thermal Ru ALD on Ru(10-15) using (ethylbenzene)(1,3-butadiene)Ru(0) and O<sub>3</sub>, doses: 10 Pa for 2 s then 100 Pa for 10 s, with 5 s purges, PhEt: ethylbenzene by a mean-field microkinetic model on optB88-vdW//rev-vdW-DF2 (worse than guessing on published processes) (remark: this model missed its lab check; every site acts as a step edge in the model; the precursor already loosens a ligand as it lands; the model has no sink for the precursor's carbon, so any that stays limits growth; saturation is unsure, as dense layers rebuild the surface; no growth of Ru, with solid RuO2 favoured; that may be false, as this functional puts deposition too far uphill) => net Ru gain per ALD cycle at a substrate temperature of 200 °C 0.00 atoms/nm²